Simulation summary

[PBEsol ΔSCF on r²SCAN+rVV10 geometries] clean Cu(111), surface Cu atom (bonded to 9 Cu, and to O of the adsorbate; 0.1 Å above the adsorbate-free surface's top heavy atom) beside intact adsorbed iPrOH, surface coverage 1.14 nm⁻²: Cu 2p3/2 core-level binding energy (CLBE, Fermi-level reference, aligned to one measured peak) = 932.43 eV, Cu 2p3/2 relative binding energy (substrate line set to zero) = -0.39 eV